DFT results

Q: What does DFT-LDA give for a (111) slab of scandium tin oxide (Sc₆Sn₂O) (space group Fm-3m, No. 225) (10.2 Å thin film)?
A: The WF is 3.5 eV.

Q: What does r2SCAN meta-GGA give for a (100) film of WMo (about 8 Å thick, with Ru for the outermost Mo)?
A: The WF is 4.1 eV.

Task: estimate the WC result for a (010) slab of ordered Zr₀.₅Ti₀.₅Si₂ (space group P-1, No. 2) (15.1 Å thin film).
Answer: WF 3.6 eV

Task: estimate the HSE06 hybrid DFT result for a (001) slab of intermetallic YNiZn₃ (space group P2₁/m, No. 11) (13.0 Å thin film).
Answer: WF 3.3 eV

Task: estimate the HSE12 result for the (100) surface of Co2NiAl5 (space group I4mm) (9.9 Å film).
Answer: WF 4.6 eV

Task: estimate the HISS result for a (001) slab of intermetallic FeZn₂ (space group Cmcm, No. 63) (6.3 Å thin film).
Answer: WF 4.5 eV

Q: What does HSE06 hybrid DFT give for a (11-20) slab of hexagonal Ni₃N (4.5 Å thin film)?
A: The WF is 4.8 eV.

Task: estimate the HSE06 hybrid DFT result for the (010) surface of CoGa2 (space group Fddd) (8.7 Å film).
Answer: WF 4.6 eV